Computed values

compound, system, functional, remark, "log10 of the equilibrium fractional coverage by the intact molecule, ignoring reactions (250 °C)"
bare Cu(111) slab, "tricarbonyl(trimethylenemethane)ruthenium adsorbed on a full inhibitor layer of imidazole (bound by imidazole → C3H3N2* + ½ H2; 6.1 per nm²), 1.48 nm² cell, gas at 10 Pa", transition-state theory on optB88-vdW//r²SCAN+rVV10, not checked against measurements; with estimated vibrations, -9.0
amorphous HfO2 surface with an OH density of 6.7 nm⁻², "Hf(NO3)4 adsorbed on a full inhibitor layer of acetic acid (bound by AcOH + OH* → C2H3O2* + H2O; 6.7 per nm²), less one molecule per cell,, 1.19 nm² cell, gas at 10 Pa", transition-state theory on HSE06-D3(BJ)//r²SCAN+rVV10, not checked against measurements; one patch of a glass that a learned potential made; with estimated vibrations, -2.7